Simulation summary

DFT (r2SCAN) gives trigonal As₃Hf₂InS₉Sc₆ (P3̄m1) a crystal density of 4.02 g cm⁻³, an energy above the convex hull of competing phases of 72 meV atom⁻¹ and a cohesive energy of 5.30 eV per atom.

hybrid DFT (HSE06) predicts that cubic magnesium zinc oxide (Mg₃ZnO₄) (Pm3̄m) has a calculated energy band gap of 4.21 eV.